[PBEsol+SOC] Co2CuAl4 (C2/m): net magnetization = 0.19 μB per atom
[r2SCAN+D4] C4H6N4O3S2 (P-1), -0.5% biaxial strain in the (100) plane: calculated energy band gap = 3.58 eV
[HSE12s] Sr2BiSbO4BrCl (Pm), 2 GPa: calculated energy band gap = 4.51 eV
[HSE06] Pb2CdBi2 (I4/mmm) (remark: doubtful: it relaxed to a cell whose proportions differ from the given one's by over 8%): atomic volume = 37.1 Å³ per atom
[LDA] VSCl (C2/m), uniaxially strained by -2.4% along [010], zero transverse strain (remark: doubtful: the average over energy may be far from the value at the Fermi level itself, and can even change the other way): density of electronic states g(E) within roughly 0.2 eV on either side of the Fermi level = 0.675 states/eV per atom
[WC] Co2Ag3Al3 (P4/mmm), 10 GPa: net magnetization = 0.09 μB per atom
[rVV10] CoPt4Zn (P4/mmm): density of electronic states g(E) within roughly 0.2 eV on either side of the Fermi level = 0.782 states/eV per atom, spin polarisation near the Fermi level = -41.07 %, polycrystalline shear modulus in the Voigt-Reuss-Hill approximation = 74.70 GPa, isotropic Young's modulus in the Voigt–Reuss–Hill (VRH) scheme = 199.5 GPa, elastic tensor component C11 = 351.1 GPa, elastic tensor component C12 = 104.1 GPa
[PBEsol] Mg5AgIn (P4/mmm): atomic volume = 21.8 Å³ per atom
[PET-OMat-S (machine-learned potential)] Mg2Cd2ZnS5 (Imm2): atomic volume = 23.7 Å³ per atom
[evGW@r2SCAN] C4H12I4N2 (P-1), at 3 GPa: calculated energy band gap = 4.02 eV
[PBEsol] CuPd5Cd2 (I4/mmm): calculated energy band gap = 0.00 eV
[PBEsol+DMFT] LaCoSb2 (P4/nmm): largest lasting magnetic moment of any d shell in the paramagnetic regime = 0.618 Bohr magnetons, largest instantaneous d-shell moment m_inst = 1.480 Bohr magnetons, ratio of the quasiparticle effective mass to the band mass = 2.109
[SevenNet-0 (machine-learned potential)] Cs2NaNbOCl5 (I4mm): lowest ω_opt(Γ) (< 0 if imaginary) = 11.85 cm^-1
[LDA] Cd4ZnSTe4 (R3m) (remark: doubtful: the gap is so narrow that the bands may be inverted): electron effective mass m* = 0.05 m0
[LDA] CsKPdSi2 (P3m1), at the lattice parameters of CsRbPdSi2: polycrystalline shear modulus in the Voigt-Reuss-Hill approximation = 8.61 GPa, isotropic Young's modulus in the Voigt–Reuss–Hill (VRH) scheme = 22.57 GPa, elastic tensor component C11 = 18.39 GPa, elastic tensor component C12 = 8.54 GPa, elastic tensor component C13 = 3.28 GPa
[SCAN] Mg2CuAlSe4 (I-42m): hole effective mass mh* harmonically averaged over directions = 0.956 m0
[HSE06] V2CrS4Se2 (P3m1), +1.5% biaxial strain in the (0001) plane (remark: doubtful: the run may have ended in a false, metastable or unconverged electronic or spin state): net magnetization = 0.22 μB per atom
[PBEsol] Rb4CuAu3O8 (Cm) (remark: doubtful): hole effective mass mh* harmonically averaged over directions = 2.105 m0
[r2SCAN] LaMoO4 (C2/c): ΔEf = -2.94 eV/atom
[r2SCAN] CsCoTiO4 (Cm): maximum atom-resolved spin moment = 2.860 Bohr magnetons
[HSE06] CsVCl3 (P63/mmc), +1.5% biaxial (0001) strain at constant perpendicular cell length (remark: doubtful: the run may have ended in a false, metastable or unconverged electronic or spin state): net magnetization = 0.50 μB per atom
[HSE06+D3(BJ)] HgF (F-43m): density of electronic states g(E) within roughly 0.2 eV on either side of the Fermi level = 0.316 states/eV per atom, ⟨vF⟩ = 7.810 10⁵ m/s
[HSE06+BSE] Si2H2Cl4 (P21/c), 3 GPa: Eb (lowest direct exciton) = 1.419 eV, excitation energy of the lowest-lying bright excitonic state = 4.375 eV, real part of the complex refractive index at 589 nm with excitonic effects = 1.931
[PBEsol] MoNi9Bi2 (P4/mmm): ΔEf = 0.08 eV/atom